Simulation summary

- melt-quenched amorphous Al0.71Si0.24Hf0.05Ox: r2SCAN+rVV10 (remark: a learned potential made the glass) mass density ρ_m 3.299 g cm⁻³, Young modulus 126 GPa, average number of nearest neighbors per cation 4.50, mean nearest-neighbour bond distance 1.792 Å, E_form -3.15 eV/atom
- melt-quenched amorphous silicon aluminum oxynitride (Si0.7Al0.3O0.457N0.928): r2SCAN+rVV10 (remark: a learned potential made the glass) mass density ρ_m 2.951 g cm⁻³, Young modulus 200 GPa, average number of nearest neighbors per cation 4.04, mean nearest-neighbour bond distance 1.755 Å, E_form -1.71 eV/atom
- melt-quenched amorphous Ta0.46Ti0.31Pb0.23Ox: r2SCAN+rVV10 (remark: a learned potential made the glass) mass density ρ_m 6.825 g cm⁻³, Young modulus 69.2 GPa, average number of nearest neighbors per cation 5.67, mean nearest-neighbour bond distance 2.097 Å, E_form -2.86 eV/atom
- amorphous Hf72Si18Lu10 oxynitride with 11% N: r2SCAN+rVV10 (remark: a learned potential made the glass) mass density ρ_m 8.355 g cm⁻³, Young modulus 130 GPa, average number of nearest neighbors per cation 5.83, mean nearest-neighbour bond distance 2.070 Å, E_form -3.35 eV/atom
- amorphous Sn55In29Al16 oxide: r2SCAN+rVV10 (remark: a learned potential made the glass) mass density ρ_m 6.190 g cm⁻³, Young modulus 118 GPa, average number of nearest neighbors per cation 5.66, mean nearest-neighbour bond distance 2.060 Å, E_form -1.96 eV/atom
- amorphous As38Se47Te15: r2SCAN+rVV10 (remark: a learned potential made the glass) mass density ρ_m 4.666 g cm⁻³, Young modulus 15.8 GPa, mean coordination number (MCN) 2.39, mean nearest-neighbour bond distance 2.484 Å, E_form 0.00146 eV/atom
- melt-quenched amorphous S0.38Sb0.25Ge0.21Se0.16: r2SCAN+rVV10 (remark: a learned potential made the glass) mass density ρ_m 4.240 g cm⁻³, Young modulus 23.0 GPa, mean coordination number (MCN) 2.72, mean nearest-neighbour bond distance 2.463 Å, E_form -0.176 eV/atom
- melt-quenched amorphous hafnium magnesium zirconium oxynitride (Hf0.62Mg0.23Zr0.15O1.057N0.475): r2SCAN+rVV10 (remark: a learned potential made the glass) mass density ρ_m 8.039 g cm⁻³, Young modulus 151 GPa, average number of nearest neighbors per cation 5.74, mean nearest-neighbour bond distance 2.116 Å, E_form -2.91 eV/atom
- melt-quenched amorphous Se0.54Sb0.27Ge0.19: r2SCAN+rVV10 (remark: a learned potential made the glass) mass density ρ_m 5.021 g cm⁻³, Young modulus 22.0 GPa, mean coordination number (MCN) 2.71, mean nearest-neighbour bond distance 2.570 Å, E_form -0.145 eV/atom
- melt-quenched amorphous In0.61Al0.17Sn0.13Zn0.09Ox: r2SCAN+rVV10 (remark: a learned potential made the glass) mass density ρ_m 6.254 g cm⁻³, Young modulus 115 GPa, average number of nearest neighbors per cation 5.41, mean nearest-neighbour bond distance 2.082 Å, E_form -2.01 eV/atom
- melt-quenched amorphous Hf0.84Zn0.16Ox: r2SCAN+rVV10 (remark: a learned potential made the glass) mass density ρ_m 9.167 g cm⁻³, Young modulus 148 GPa, average number of nearest neighbors per cation 6.12, mean nearest-neighbour bond distance 2.096 Å, E_form -3.48 eV/atom
- amorphous Al39Si30K21Ca10 oxide: r2SCAN+rVV10 (remark: a learned potential made the glass) mass density ρ_m 2.554 g cm⁻³, Young modulus 67.6 GPa, average number of nearest neighbors per cation 5.00, mean nearest-neighbour bond distance 2.165 Å, E_form -3.04 eV/atom
- amorphous As50Ge16Te34: r2SCAN+rVV10 (remark: a learned potential made the glass) mass density ρ_m 5.197 g cm⁻³, Young modulus 24.7 GPa, mean coordination number (MCN) 2.83, mean nearest-neighbour bond distance 2.568 Å, E_form 0.0982 eV/atom
- melt-quenched amorphous Si0.36B0.35Al0.29Ox: r2SCAN+rVV10 (remark: a learned potential made the glass) mass density ρ_m 2.313 g cm⁻³, Young modulus 61.8 GPa, average number of nearest neighbors per cation 3.72, mean nearest-neighbour bond distance 1.599 Å, E_form -2.85 eV/atom
- melt-quenched amorphous Te0.8In0.13Ge0.07: r2SCAN+rVV10 (remark: a learned potential made the glass) mass density ρ_m 5.695 g cm⁻³, Young modulus 21.1 GPa, mean coordination number (MCN) 2.74, mean nearest-neighbour bond distance 2.825 Å, E_form -0.0322 eV/atom
- amorphous Fe58Nb16Si16B10: r2SCAN meta-GGA (remark: a learned potential made the glass) mass density ρ_m 7.168 g cm⁻³, mean coordination number (MCN) 12.1, mean nearest-neighbour bond distance 2.591 Å, E_form -0.0680 eV/atom
- melt-quenched amorphous Hf0.5Sr0.35Al0.15Ox: r2SCAN+rVV10 (remark: a learned potential made the glass) mass density ρ_m 6.726 g cm⁻³, Young modulus 96.6 GPa, average number of nearest neighbors per cation 5.98, mean nearest-neighbour bond distance 2.252 Å, E_form -3.53 eV/atom
- melt-quenched amorphous Te0.37Ge0.34Se0.29: r2SCAN+rVV10 (remark: a learned potential made the glass) mass density ρ_m 4.983 g cm⁻³, Young modulus 20.9 GPa, mean coordination number (MCN) 2.69, mean nearest-neighbour bond distance 2.542 Å, E_form -0.0533 eV/atom
- melt-quenched amorphous In0.4Ga0.23W0.19Zn0.18Ox: r2SCAN+rVV10 (remark: a learned potential made the glass) mass density ρ_m 6.380 g cm⁻³, Young modulus 87.2 GPa, average number of nearest neighbors per cation 5.06, mean nearest-neighbour bond distance 2.015 Å, E_form -1.93 eV/atom
- a-Mo0.55B0.17Ni0.17Co0.11: r2SCAN meta-GGA (remark: a learned potential made the glass) mass density ρ_m 9.287 g cm⁻³, mean coordination number (MCN) 12.2, mean nearest-neighbour bond distance 2.629 Å, E_form 0.0797 eV/atom
- amorphous La47Al28Hf25 oxide: r2SCAN+rVV10 (remark: a learned potential made the glass) mass density ρ_m 6.306 g cm⁻³, Young modulus 99.0 GPa, average number of nearest neighbors per cation 5.97, mean nearest-neighbour bond distance 2.257 Å, E_form -3.62 eV/atom
- melt-quenched amorphous Te0.56As0.2Ga0.15Ge0.09: r2SCAN+rVV10 (remark: a learned potential made the glass) mass density ρ_m 5.285 g cm⁻³, Young modulus 23.3 GPa, mean coordination number (MCN) 2.84, mean nearest-neighbour bond distance 2.631 Å, E_form -0.0533 eV/atom
- a-Co0.89B0.06Y0.05: r2SCAN meta-GGA (remark: a learned potential made the glass) mass density ρ_m 8.323 g cm⁻³, mean coordination number (MCN) 12.3, mean nearest-neighbour bond distance 2.523 Å, E_form 0.0671 eV/atom
- melt-quenched amorphous hafnium aluminum oxynitride (Hf0.64Al0.36O1.257N0.375): r2SCAN+rVV10 (remark: a learned potential made the glass) mass density ρ_m 7.850 g cm⁻³, Young modulus 164 GPa, average number of nearest neighbors per cation 5.53, mean nearest-neighbour bond distance 2.037 Å, E_form -3.06 eV/atom
- melt-quenched amorphous Si0.62B0.23Zr0.15Ox: r2SCAN+rVV10 (remark: a learned potential made the glass) mass density ρ_m 2.602 g cm⁻³, Young modulus 58.5 GPa, average number of nearest neighbors per cation 3.99, mean nearest-neighbour bond distance 1.660 Å, E_form -2.96 eV/atom
- a-Fe0.68B0.27Co0.05: r2SCAN meta-GGA (remark: a learned potential made the glass) mass density ρ_m 7.269 g cm⁻³, mean coordination number (MCN) 12.1, mean nearest-neighbour bond distance 2.427 Å, E_form -0.00924 eV/atom
- a-Fe0.59B0.32Cr0.09: r2SCAN meta-GGA (remark: a learned potential made the glass) mass density ρ_m 7.010 g cm⁻³, mean coordination number (MCN) 11.9, mean nearest-neighbour bond distance 2.407 Å, E_form 0.000622 eV/atom
- melt-quenched amorphous Hf0.7Al0.24Ti0.06Ox: r2SCAN+rVV10 (remark: a learned potential made the glass) mass density ρ_m 7.998 g cm⁻³, Young modulus 150 GPa, average number of nearest neighbors per cation 5.99, mean nearest-neighbour bond distance 2.047 Å, E_form -3.59 eV/atom
- melt-quenched amorphous Al0.9Ti0.1Ox: r2SCAN+rVV10 (remark: a learned potential made the glass) mass density ρ_m 3.267 g cm⁻³, Young modulus 158 GPa, average number of nearest neighbors per cation 4.72, mean nearest-neighbour bond distance 1.826 Å, E_form -3.22 eV/atom
- amorphous Hf70Al30 oxide: r2SCAN+rVV10 (remark: a learned potential made the glass) mass density ρ_m 8.041 g cm⁻³, Young modulus 161 GPa, average number of nearest neighbors per cation 5.87, mean nearest-neighbour bond distance 2.035 Å, E_form -3.59 eV/atom
- melt-quenched amorphous Si0.72Al0.17Sc0.11Ox: a learned potential ρ_mass 2.399 g cm⁻³, number density n 69.44 atoms/nm³, coordination number averaged over all cations 4.174
- a-Ni0.45B0.35Co0.2: r2SCAN meta-GGA (remark: a learned potential made the glass) mass density ρ_m 7.871 g cm⁻³, mean coordination number (MCN) 11.6, mean nearest-neighbour bond distance 2.305 Å, E_form -0.108 eV/atom